Simulation summary

silver(111) on TiAl-terminated Ti3AlC(001) (antiperovskite structure)
functional: r2SCAN+rVV10
work of separation: 2.43 J/m2
min(W_sep, 2γ_metal): 2.43 J/m2
contact angle: 16 °
equilibrium interfacial distance d0: 2.30 Å

cubic LiZn(100)/rhombohedral barium hexafluorosilicate (10-10) stack
functional: r2SCAN+rVV10
remark: this method failed a lab check: work of separation
work of separation: 0.38 J/m2

cubic beryllium selenide (100)/orthorhombic red lead (100) stack
functional: r2SCAN+rVV10
work of separation: 1.34 J/m2
shortest nearest-neighbour distance across the interface: 1.49 Å
interface dipole barrier: 0.21 eV

cubic zinc selenide (100)/orthorhombic silver copper sulfide (010) stack
functional: r2SCAN+rVV10
work of separation: 1.15 J/m2
shortest nearest-neighbour distance across the interface: 2.23 Å
interface dipole barrier: -0.21 eV